First-principles data

Calculations on a neutral La vacancy (V_La) (16-fold site) in La₄SbN₂ (P2₁/m) (simulation box of 28 atoms) with TM yield a density of states within about 0.4 eV of the Fermi level of 0.596 states/eV per atom. Calculations on a neutral Fe vacancy (V_Fe) (6-fold site) in Ce₄Fe₃B₆ (R3̄m) (simulation box of 52 atoms) with SOGGA yield a density of states within about 0.4 eV of the Fermi level of 1.190 states/eV per atom, a spin polarisation near the Fermi level of -2.82 %, a net spin moment of the cell of 7.249 μB and a largest spin moment on one atom of 2.622 μB. Calculations on Ca₂SnBi₄ (I4/mmm) with r2SCAN yield a density of states within about 0.4 eV of the Fermi level of 0.441 states/eV per atom. With rVV10, we obtain for 2H-tantalum disulfide (P6₃/mmc) a density of states within about 0.4 eV of the Fermi level of 0.653 states/eV per atom. Calculations on a neutral Pd antisite on the Ta site (Pd_Ta) in HfTaPd₆ (P6₃/mmc) (simulation box of 48 atoms) with BLYP yield a density of states within about 0.4 eV of the Fermi level of 0.298 states/eV per atom. Calculations on neutral O in an interstitial position (Oᵢ) in Cr₂Ir (Fd3̄m) (simulation box of 24 atoms) with PBEsol yield a density of states within about 0.4 eV of the Fermi level of 0.800 states/eV per atom. With HSE06, we obtain for a neutral Cu antisite on the Zn site (Cu_Zn) (13-fold site) in Au₂CuZn₄ (R3̄m) (simulation box of 28 atoms) (remark: doubtful) a density of states within about 0.4 eV of the Fermi level of 0.202 states/eV per atom. Calculations on Si-site Sn (Sn_Si) in Mn₅Si₃ (P6₃/mcm) (on 1 of 12 sublattice sites) with PBEsol (remark: doubtful) yield a density of states within about 0.4 eV of the Fermi level of 1.063 states/eV per atom, a spin polarisation near the Fermi level of 3.06 %, a net spin moment of the cell of 5.463 μB and a largest spin moment on one atom of 2.708 μB. With r2SCAN+SOC, we obtain for A15 triniobium aluminide a density of states within about 0.4 eV of the Fermi level of 1.187 states/eV per atom. Calculations on a neutral Mg antisite on the Au site (Mg_Au) in Mg₂AuAg (P4/mmm) (simulation box of 32 atoms) with HSE06 yield a density of states within about 0.4 eV of the Fermi level of 0.254 states/eV per atom. Calculations on a neutral Mg antisite on the Ir site (Mg_Ir) in Mg₂IrCu₃ (R3̄m) (simulation box of 24 atoms) with LDA yield a density of states within about 0.4 eV of the Fermi level of 0.361 states/eV per atom. With r2SCAN, we obtain for Co-site Ir (Ir_Co) in CoNiCuSi (F4̄3m) (on 1 of 8 sublattice sites) a density of states within about 0.4 eV of the Fermi level of 0.485 states/eV per atom and a spin polarisation near the Fermi level of -15.53 %. With PBEsol, we obtain for Sr₇CaMg₂Zn₆ (Fmm2) a density of states within about 0.4 eV of the Fermi level of 0.755 states/eV per atom and an energy of mixing from Sr4MgZn3 and Ca4MgZn3 in the I4/mmm structure of 3.786 meV/atom. Calculations on Ta-site Zr (Zr_Ta) in Hf₂Ta₂V₃C₇ (R3̄m) (Zr doping level: 25%) with r2SCAN+SOC yield a density of states within about 0.4 eV of the Fermi level of 0.387 states/eV per atom. With LDA, we obtain for a neutral Te vacancy (V_Te) in Y₈Si₃Te₃Se (R3̄m) (simulation box of 30 atoms) a density of states within about 0.4 eV of the Fermi level of 0.524 states/eV per atom. With rMS-RPBEl, we obtain for CaRuPtSi₂ (I4̄m2) a density of states within about 0.4 eV of the Fermi level of 0.331 states/eV per atom. With r2SCAN+SOC, we obtain for C-site Ge (Ge_C) (next to 6 Ti) in Ti₃TaC₂ (R3̄m) (on 1 of 8 sublattice sites) a density of states within about 0.4 eV of the Fermi level of 0.680 states/eV per atom. With vdW-DF2, we obtain for B substituting for C (site 2 of 3) in Ti4W4C5 (R3m) (1 in 10) a density of states within about 0.4 eV of the Fermi level of 0.523 states/eV per atom. Calculations on a neutral Zr-on-Hf antisite (site 2 of 2) in Hf4Zr3N7 (C2/m) (42-atom cell) with r2SCAN+SOC yield a density of states within about 0.4 eV of the Fermi level of 0.312 states/eV per atom. Calculations on neutral interstitial N (Nᵢ) in Ti₂In₂N (R3̄m) (simulation box of 35 atoms) with PBEsol yield a density of states within about 0.4 eV of the Fermi level of 0.489 states/eV per atom. With PBEsol, we obtain for a neutral Au vacancy (V_Au) in Au₂AgSn (P4/mmm) (simulation box of 32 atoms) a density of states within about 0.4 eV of the Fermi level of 0.306 states/eV per atom. With r2SCAN+D3(BJ)-ATM+SOC, we obtain for Se-site Cl (Cl_Se) in In₂GaTe₂Se (C2) (on 1 of 5 sublattice sites) a density of states within about 0.4 eV of the Fermi level of 0.352 states/eV per atom. Calculations on Cr-site Sb (Sb_Cr) in Nb₂CrFe₃ (R3̄m) (on 1 of 4 sublattice sites) with mTASK (remark: doubtful) yield a density of states within about 0.4 eV of the Fermi level of 0.716 states/eV per atom, a spin polarisation near the Fermi level of -2.52 %, a net spin moment of the cell of 26.08 μB and a largest spin moment on one atom of 2.664 μB. With AM05, we obtain for a neutral Ta antisite on the W site (Ta_W) (8-fold site) in TaW₂Mo₄ (I4mm) (simulation box of 35 atoms) a density of states within about 0.4 eV of the Fermi level of 0.468 states/eV per atom. With r2SCAN, we obtain for a neutral Co antisite on the Rh site (Co_Rh) in RhCo₂Al₃ (P4/mmm) (simulation box of 24 atoms) (remark: doubtful) a density of states within about 0.4 eV of the Fermi level of 0.253 states/eV per atom, a spin polarisation near the Fermi level of 6.13 %, a net spin moment of the cell of 0.247 μB and a largest spin moment on one atom of 0.925 μB. With PBEsol, we obtain for Ag-site In (In_Ag) (next to 8 Ag and 4 Au) in Au₂Ag₃ (I4/mmm) (on 1 of 15 sublattice sites) a density of states within about 0.4 eV of the Fermi level of 0.260 states/eV per atom. Calculations on VWRhPt (Pmmm) with PBEsol yield a density of states within about 0.4 eV of the Fermi level of 0.635 states/eV per atom. With PBEsol+SOC, we obtain for Ti₂V₃Mo₂ (C2/m) a density of states within about 0.4 eV of the Fermi level of 1.398 states/eV per atom. With PBEsol, we obtain for In-site Ge (Ge_In) (site 1 of 2) in Pt₁₂PdIn₃ (P4/mmm) (on 1 of 6 sublattice sites) a density of states within about 0.4 eV of the Fermi level of 0.819 states/eV per atom. With r2SCAN+D3(BJ), we obtain for a neutral S vacancy (V_S) (site 2 of 3) in ZrSnS₃Te (P3m1) (simulation box of 24 atoms) a density of states within about 0.4 eV of the Fermi level of 0.165 states/eV per atom. With optB88-vdW, we obtain for Pb-site Al (Al_Pb) in PbSi₃ (P4̄m2) (on 1 of 8 sublattice sites) a density of states within about 0.4 eV of the Fermi level of 0.210 states/eV per atom. With PBEsol, we obtain for Mo-site Pb (Pb_Mo) in molybdenum phosphide (P3m1) (on 1 of 18 sublattice sites) a density of states within about 0.4 eV of the Fermi level of 0.431 states/eV per atom.